Relaxed structures from a DFT study of the gas-phase protolysis Mo(CH3O)2Cl2 + CH3OH → Mo(CH3O)3Cl + HCl

They can include metastable forms and fragments. Learned potentials proposed many of the starting structures.

A free molecule (2 C, 2 Cl, 6 H, 1 Mo and 2 O atoms, triplet), relaxed in ωB97X-D3(BJ):
13
pbc="F F F"
Mo 0.707 -0.241 0.807
C -0.128 -2.287 -1.246
H -0.309 -1.912 -2.266
H 0.305 -3.297 -1.305
H -1.078 -2.324 -0.693
O 0.806 -1.433 -0.595
C -0.151 2.593 0.23
H 0.236 3.436 0.823
H -1.128 2.28 0.629
H -0.265 2.91 -0.818
O 0.788 1.525 0.29
Cl -1.494 -0.428 1.385
Cl 1.711 -0.822 2.76

A free molecule (2 C, 2 Cl, 6 H, 1 Mo and 2 O atoms, singlet), relaxed in ωB97X-D3(BJ):
13
pbc="F F F"
Mo 1.027 0.219 -0.231
C -0.707 -1.324 -2.156
H -1.769 -1.07 -2.015
H -0.464 -2.22 -1.566
H -0.522 -1.523 -3.223
O 0.102 -0.222 -1.762
C -0.36 1.497 2.117
H -1.359 1.959 2.07
H -0.444 0.471 2.508
H 0.283 2.092 2.784
O 0.203 1.496 0.809
Cl 3.292 0.3 -0.329
Cl 0.716 -1.675 0.995

A free molecule (3 C, 1 Cl, 9 H, 1 Mo and 3 O atoms, triplet), relaxed in ωB97X-D3(BJ):
17
pbc="F F F"
Mo -0.491 -0.274 0.168
C -1.52 2.54 -0.108
H -2.493 3.04 0.023
H -0.783 3.004 0.566
H -1.182 2.676 -1.148
O -1.682 1.162 0.193
C 1.322 -0.841 2.534
H 1.131 -0.381 3.517
H 1.72 -1.858 2.689
H 2.068 -0.24 1.991
O 0.104 -0.92 1.81
C 0.12 -1.755 -2.38
H 1.135 -2.078 -2.099
H 0.198 -0.85 -3.004
H -0.366 -2.554 -2.961
O -0.666 -1.504 -1.223
Cl 1.387 0.834 -0.566

A free molecule (3 C, 1 Cl, 9 H, 1 Mo and 3 O atoms, singlet), relaxed in ωB97X-D3(BJ):
17
pbc="F F F"
Mo 0.192 -0.542 -0.113
C -0.06 -0.675 2.892
H 0.788 -0.073 3.256
H -0.955 -0.035 2.844
H -0.241 -1.501 3.598
O 0.239 -1.228 1.619
C -2.352 -0.561 -1.74
H -3.044 -1.365 -2.037
H -2.835 0.072 -0.979
H -2.122 0.057 -2.623
O -1.166 -1.153 -1.232
C 2.45 1.14 -1.172
H 1.832 1.75 -1.85
H 2.613 1.704 -0.24
H 3.423 0.943 -1.649
O 1.824 -0.106 -0.904
Cl -0.584 1.572 0.329

The reactants' complex (3 C, 2 Cl, 10 H, 1 Mo and 3 O atoms, triplet), relaxed in ωB97X-D3(BJ):
19
pbc="F F F"
Mo -0.068 -0.35 0.935
C -0.316 -2.717 -0.862
H -1.262 -2.405 -1.332
H 0.318 -3.216 -1.612
H -0.545 -3.421 -0.049
O 0.399 -1.589 -0.37
C -2.087 1.694 0.147
H -2.073 2.721 -0.25
H -2.599 1.683 1.12
H -2.64 1.041 -0.547
O -0.738 1.258 0.28
Cl -2.141 -1.291 1.395
Cl 0.72 -0.411 3.094
C 2.164 1.251 -0.702
H 3.235 1.473 -0.813
H 1.838 0.594 -1.519
H 1.566 2.174 -0.71
O 1.945 0.516 0.512
H 2.283 0.994 1.282
